Calculated properties

Crystal	Symmetry	Case	Functional	Remark	Result
alpha-Al2O3	R-3c, no. 167	Ir dopant on an Al site, spin state with total moment 1 μB for defect charge +1 and 0 μB for defect charge 0	HISS	such values missed their lab check	vertical emission energy for radiative electron capture at charge state +1 5.50 eV; vertical photoionisation energy for electron release from charge state 0 7.61 eV; vertical emission energy for radiative hole capture at charge state 0 1.84 eV; vertical photoionization energy for hole emission from charge state +1 3.95 eV
dissociative ionization of gaseous HCOF into CHF + O⁺ + 2 e⁻ by electron impact	-	-	r2SCAN-D4//ωB97X-D3(BJ)	not checked against measurements	0 K thermochemical limit for the reaction 21.80 eV
the first intermediate in the aqueous cleavage of the Ga-Sb bond of GaCl2(H2O)-SbH2 (a cluster model of GaSb) by HBr	-	3 further explicit waters, etchant at 1 mol/L, its parts already together, a path on which the metal first binds the new group; at this point: with the bond whole and a new group other than water on the metal	B3LYP-D4/C-PCM	-	d(Ga–Sb) for the bond to the leaving group 2.638 angstrom; Ga–Br bond distance (new bond) 2.422 angstrom; angle subtended at the central atom by the added group and the leaving group 118 °
Ge4Se3S	P-1	Al on Ge's site, an ordered alloy, on the 2i site with 1 S + 2 Se neighbours at a mean 2.53 Å, with the pure elements as reservoirs	rev-vdW-DF2 with HSE06 band edges	not checked against measurements	E_form (EF at midgap) -0.22 eV; most stable charge state with the Fermi level at midgap -1 e
zinc-blende GaAs	F-43m	interstitial W, neutral	DFT-PBEsol	from a small supercell, whose images affect the defect strongly; the force constants are rough	k_stretch(W–Ga) for the 4 nearest Ga atoms 5.2 eV/Å²; k_stretch(W–As) for the 6 nearest As atoms 2.4 eV/Å²
the gas-phase dissociative ionization e⁻ + SiCl(OH) → Si(OH)⁺ + Cl + 2 e⁻	-	-	B2GP-PLYP-D3(BJ)//ωB97X-D3(BJ)	not checked against measurements	0 K thermochemical limit for the reaction 11.16 eV
amorphous InGaZnO4 of low density (5.24 g/cm³)	-	Ga atom (bonded to 4 O at 1.78 to 1.93 Å), defect-free, quenched sample 8	LAK on r2SCAN geometries	such values missed their lab check; a learned potential made the glass	⁷¹Ga quadrupole coupling C_Q (eQV_zz/h) -31.5 MHz
one Pd atom on a substrate-free 1T-TiS2 single layer with an isolated S vacancy in the upper atomic plane of S	-	adatom site after deposition from below	r2SCAN+rVV10	this method missed its lab check	z − z_mid, with z_mid the mid-plane of the sheet -1.74 angstrom
gas-phase reaction SePh2 → SePh + Ph	-	-	r2SCAN-D4//PBE0-D3(BJ)	not checked against measurements	bond dissociation enthalpy, ΔH_298 283.2 kJ mol⁻¹
(0001)-oriented β-Si3N4 with a mixed surface termination of F (6.0 per nm²) and NH (6.0 per nm²)	-	ligand transfer F* + Si(CH3)4 → CH3* + SiF(CH3)3, which hands CH3 to a top Si atom (originally bonded to 3 N and 1 F), 1.50 nm² surface cell	rev-vdW-DF2//r2SCAN+rVV10	not checked against measurements	initial-state adsorption energy E_ads (negative values indicate binding) -0.31 eV; ΔE (separated reactants → separated products) 0.05 eV; ΔE_rxn (separated reactants → adsorbed products, before desorption) -0.44 eV; desorption energy of the volatile product 0.49 eV
gaseous MoCl5(NHMe2)	-	-	PBE0-D3(BJ)	-	shortest center-to-ligand Mo-Cl distance 2.218 angstrom; upper end of the range of central Mo to ligand Cl distances 2.313 angstrom; central-atom-to-ligand Mo-N distance 2.352 angstrom; IAO atomic charge at the Mo centre 1.24 e; net atomic charge of the central molybdenum atom by Bader partitioning 2.15 e
gaseous ZrCl3(NEtMe)	-	name: trichloro(ethylmethylamido)zirconium	ωB97M-V without VV10//ωB97X-D3(BJ)	-	electric dipole moment 3.87 D
SiH2Cl2/Si(100)-p(2×2), clean surface with buckled dimers	-	adsorbed without dissociation, 0.85/nm²	r2SCAN+rVV10	this method missed its lab check; at best metastable, as a reacted form is lower in r2SCAN+rVV10	adsorption energy E_ads (negative = exothermic) -0.47 eV
Zr	P63/mmc, no. 194	N hopping between interstitial positions, along the slowest axis, only weakly anisotropic	r2SCAN+rVV10 + harmonic transition-state theory on rescaled r2SCAN geometries and vibrations	the same calculation in r2SCAN missed its lab check on diffusivities	base-10 logarithm of the diffusivity D (m²/s) at 100 °C -39.8; base-10 logarithm of the diffusivity D (m²/s) at 400 °C -24.7; base-10 logarithm of the diffusivity D (m²/s) at 800 °C -17.7; apparent activation energy of the diffusion coefficient at 400 °C 2.50 eV; log₁₀[D₀/(m² s⁻¹)] at 400 °C -6.0
Br/Ir(111) with 15.7 Br atoms nm⁻² adsorbed on the originally clean surface	-	0.76 nm² surface cell	r2SCAN+rVV10	a rebuilt layer, which a real surface needn't reach; this method missed its lab check on level shifts	electron work function 6.66 eV; work function change upon surface modification 1.01 eV
HBr on a C54 TiSi2(131) surface terminated by both Si and Ti atoms (indexed with a < b < c)	-	-	optB88-vdW//rev-vdW-DF2	the same calculation in rev-vdW-DF2 missed its lab check on binding energies; some starts fell apart, so it may be short-lived	harmonic Gibbs free energy of adsorption at 10 Pa and 200 °C 0.80 eV; harmonic Gibbs free energy of adsorption at 10 Pa and 300 °C 1.00 eV; harmonic Gibbs free energy of adsorption at 10 Pa and 400 °C 1.21 eV
breakdown of CHOH already adsorbed on rhodium (111) into CH* and OH*	-	-	rev-vdW-DF2	not checked against measurements	surface reaction energy ΔE, each adsorbate in its own cell -0.63 eV
wz-AlN:Zn,Mo with 25% Zn and 8.33% Mo as percentages of all cation sites	-	cell and ions relaxed to zero stress, single Al32Zn12Mo4N48 SQS cell	DFT (r2SCAN)	not checked against measurements	unit-cell edge length a 3.175 angstrom; c 5.084 angstrom
slab model of the orthorhombic Pca21 HfO2 (001) surface (free-standing, 6 cation layers)	-	polar axis [001], 1×2 slab with 2 OH⁻ added to the positively poled face and 2 H⁺ to the negatively poled face, 2 Hf replaced by La and 1 O removed per 52 Å² cell, La in the outermost cation layer of the positively poled face	LDA on r2SCAN+rVV10 geometries	not checked against measurements	La doping energy ΔE with uptake of La2O3 (hexagonal) and release of HfO2 (monoclinic) -0.823 eV per La
H2F3⁻ attack on cluster-modeled low-k organosilicate (Si(OSiH3)2(CH3)-OSiH3) in water with Si-O bond rupture	-	plus 3 explicit H2O, etchant conc. 1 M, proceeding associatively	ωB97M-V/SMD//B3LYP-D4	this method missed its lab check	electronic energy ΔE of the prereaction complex referenced to the free reactants -29.0 kJ mol⁻¹; TS1 electronic energy relative to the free reactants (Si-F bond forms) -15.6 kJ mol⁻¹; electronic energy of the intermediate adduct with respect to the isolated reactants -18.3 kJ mol⁻¹; electronic energy change from the separated reactants to the second transition state, in which the Si–O bond is cleaved and 2 H transfers take place -11.9 kJ mol⁻¹; electronic energy change from the isolated reactants to the product complex -43.6 kJ mol⁻¹
Si27C18O45H54 supercell representing low-k OSG (SiCOH) with 2 terminal methyls per 3 Si	-	reaction Si-CH3 + H2S → Si-SH + CH4 of one molecule with one Si-CH3 bond, attack at the Si of one SiO3C1 unit, 1.83 Å bond picked for low saddle-point energy, leaving C attached to 3 H and 1 Si at 111°, 111° and 111° to this bond	transition-state theory on r2SCAN+rVV10	not checked against measurements; the glass is a bond-switching model; no tunnelling or back reaction	common logarithm of the preexponential factor A in s⁻¹ (T = 900 °C, zero-point contribution included) 12.0
amorphous indium gallium zinc oxide with an atomic ratio of In:Ga:Zn = 2:2:1	-	In atom (bonded to 6 O at 2.12 to 2.63 Å), defect-free, melt-quenched sample 6	LAK on r2SCAN geometries	such values missed their lab check, which had only other elements; a learned potential made the glass; the sign means little, as η is near 1	nuclear quadrupole interaction constant C_Q(¹¹⁵In) 202 MHz
Au	Fm-3m, no. 225	Au-site Sb at the energy barrier top for 1/6[11-2] shear on (111)	DFT (r2SCAN)	-	Bader charge on Sb at the site closest to the fault plane 0.66 e; distance between antimony and its closest atom, for Sb on the site nearest the fault plane 2.892 angstrom; Bader charge on Sb in the bulk-like region far from the fault 0.67 e; distance between Sb and its closest neighboring atom, far from the fault 2.953 angstrom; relaxation volume at a bulk-like site far from the fault plane 7.2 Å^3
Cl* on clean β-Mo2N(001)	-	adsorbate loading of 0.69 per nm²	RPBE	the same calculation in r2SCAN+rVV10 missed its lab check; the surface is metastable, as it has a lower form; a bond of the surface opens	adsorption energy E_ads (negative = exothermic) -3.76 eV; adsorption energy relative to ½ Cl2 -2.46 eV
N in place of one Mo atom 5.0 Å below the Si-terminated tetragonal MoSi2(112) surface	-	N relaxes off the site	rev-vdW-DF2	-	N height above the topmost atoms of the clean surface -4.53 angstrom; N offset from the lattice site 1.26 angstrom; shortest d(N–Si) 1.76 angstrom; net Bader charge of N -2.30 e; max. host atom displacement 0.59 angstrom
parallel-stacked heterobilayer of PtS2 on HfS2 switched from AbC AbC to AbC BcA by interlayer sliding	-	anion positions in capital letters, lowest plane first, strained to remove the lattice mismatch	DFT (LDA)	not checked against measurements	peak interlayer shear stress (out of AbC AbC stacking) 898 MPa
amorphous indium gallium zinc oxide with an atomic ratio of In:Ga:Zn = 4:2:3	-	O atom (bonded to 2 In, 1 Ga and 1 Zn; 3.93 Å from the defect) at interstitial H (charge -1; as a hydroxyl; nearest metals Ga at 2.2 Å, Zn at 2.2 Å, Ga at 2.5 Å, Zn at 2.6 Å and In at 3.1 Å)	HSE06 on r2SCAN geometries	such values missed their lab check; a learned potential made the glass; metals trap two of the electrons, and in HSE06 such forms are almost never as stable as charge +1; includes a lasting rearrangement of the glass	¹⁷O quadrupole coupling constant (C_Q) -1.87 MHz
(Sc, W) co-doped anatase TiO2 (2 Sc_Ti + 1 W_Ti in 8 f.u.)	-	energetically most favorable arrangement found, stress-free monoclinic cell (Cm)	r2SCAN+rVV10	not checked against measurements	normalised weight w_O at the valence band edge 0.98; CBM Ti fraction 0.94
non-crystalline In-Zn oxide of metal composition In:Zn = 1:5	-	Zn atom (bonded to 4 O; to 5 O without the defect; 2.39 Å from the defect) at an O vacancy (charge 0; the missing O was bonded to 4 Zn; nearest metals Zn at 1.5 Å, Zn at 1.8 Å, Zn at 2.0 Å, Zn at 2.4 Å and Zn at 3.2 Å)	LAK on r2SCAN geometries	such values missed their lab check; a learned potential made the glass	⁶⁷Zn NMR quadrupolar coupling parameter C_Q -18.9 MHz
ScAl7N8	Cm	interstitial Cr, an ordered alloy	DD-RSH-CAM	-	shortest Cr–N separation, defect charge +3 1.90 angstrom; shortest Cr–N separation, defect charge +2 1.99 angstrom; shortest Cr–N separation, defect charge +1 2.05 angstrom; shortest Cr–N separation, defect charge -1 1.97 angstrom
gas-phase DEA reaction PO(OH) + e⁻ → P(OH)⁻ + O	-	-	ωB97M-V//ωB97X-D3(BJ)	not checked against measurements	0 K thermochemical limit for the reaction 6.59 eV
intermediate in the gas-phase ligand-exchange reaction GaF3 + AlH3 → GaHF2 + AlH2F	-	spin multiplicity 1, containing both the breaking and the forming bonds	ωB97X-D3(BJ)	-	S − S(separated reactants) at 298 K and 1 bar -137.0 J/(mol K); Ga–Al bond length (additional bond between the reactants) 2.72 angstrom; bond order (Mayer) of the additional Ga···Al bonding interaction between the reactants 0.18; sum of Hirshfeld charges on the atoms of the first reactant -0.13 e